{"formula": "ordered W0.5Mo0.5S2", "case": "2D slab, biaxial strain ε∥ = +0.75%", "xc": "GGA-PBE", "mean nearest-neighbour (NN) spacing [Å]": 2.419, "height difference Δz between the highest and lowest atoms [Å]": 3.118, "minimum first-shell coordination distance d_min of W [Å]": 2.415, "longest center-to-vertex distance in the W coordination polyhedron [Å]": 2.423}
{"formula": "MnCs2S2", "sg": "Ibam", "case": "+2% [001] uniaxial strain, lateral dimensions fixed", "xc": "GGA-PBE", "mean nearest-neighbour (NN) spacing [Å]": 2.910, "minimum first-shell coordination distance d_min of S [Å]": 2.464, "longest center-to-vertex distance in the S coordination polyhedron [Å]": 2.464}
{"formula": "ZrPI", "case": "sheet, +1% biaxial strain in its plane", "xc": "GGA-PBEsol", "mean nearest-neighbour (NN) spacing [Å]": 2.694, "height difference Δz between the highest and lowest atoms [Å]": 3.213, "minimum first-shell coordination distance d_min of P [Å]": 2.524, "longest center-to-vertex distance in the P coordination polyhedron [Å]": 2.524}
{"formula": "Li2TaAsO6", "sg": "R3", "case": "+2.4% biaxial strain in the (0001) plane, other dimensions held", "xc": "GGA-PBE", "mean nearest-neighbour (NN) spacing [Å]": 1.927, "minimum first-shell coordination distance d_min of Ta [Å]": 1.961, "longest center-to-vertex distance in the Ta coordination polyhedron [Å]": 2.054}
{"formula": "Ta2O5", "sg": "C2/m", "case": "-1.5% biaxial strain parallel to (001), zero out-of-plane strain", "xc": "DFT-LDA", "mean nearest-neighbour (NN) spacing [Å]": 1.894, "minimum first-shell coordination distance d_min of Ta [Å]": 1.875, "longest center-to-vertex distance in the Ta coordination polyhedron [Å]": 2.120}
{"formula": "hcp Au", "xc": "GGA-PBEsol", "remark": "doubtful", "mean nearest-neighbour (NN) spacing [Å]": 2.867, "mean Au-site bond distance (CN = 12) [Å]": 2.887}
{"formula": "Ruddlesden–Popper TiLaLiO4", "case": "-2.25% biaxial strain parallel to (001), zero out-of-plane strain", "xc": "GGA-PBE", "mean nearest-neighbour (NN) spacing [Å]": 2.017, "minimum first-shell coordination distance d_min of La [Å]": 2.375, "longest center-to-vertex distance in the La coordination polyhedron [Å]": 2.655}
{"formula": "PtTiS4", "sg": "C2/m", "case": "with the lattice vectors of ZrPtS4", "xc": "r²SCAN+rVV10", "mean nearest-neighbour (NN) spacing [Å]": 2.422, "mean Ti-site bond distance (CN = 6) [Å]": 2.460}
{"formula": "ordered CaMg1.75Zn0.25", "sg": "Amm2", "case": "+2% biaxial strain parallel to (001), zero out-of-plane strain", "xc": "GGA-PBEsol", "mean nearest-neighbour (NN) spacing [Å]": 3.167, "minimum first-shell coordination distance d_min of Zn [Å]": 2.960, "longest center-to-vertex distance in the Zn coordination polyhedron [Å]": 3.629}
{"formula": "3R-RhCuO2", "case": "shear strain of +1.5% between the [0001] and [1-100] directions", "xc": "GGA-PBEsol", "mean nearest-neighbour (NN) spacing [Å]": 1.879, "minimum first-shell coordination distance d_min of O [Å]": 1.827, "longest center-to-vertex distance in the O coordination polyhedron [Å]": 2.036}
{"formula": "EuSrO2", "sg": "P2/m", "case": "+3.6% uniaxial strain along [001], other dimensions held", "xc": "GGA-PBE", "mean nearest-neighbour (NN) spacing [Å]": 2.574, "minimum first-shell coordination distance d_min of O [Å]": 2.555, "longest center-to-vertex distance in the O coordination polyhedron [Å]": 2.640}
{"formula": "MoWRu4Co2", "sg": "P-6m2", "case": "+2% biaxial strain in the (0001) plane, other dimensions held", "xc": "GGA-PBE", "mean nearest-neighbour (NN) spacing [Å]": 2.634, "minimum first-shell coordination distance d_min of Co [Å]": 2.601, "longest center-to-vertex distance in the Co coordination polyhedron [Å]": 2.788}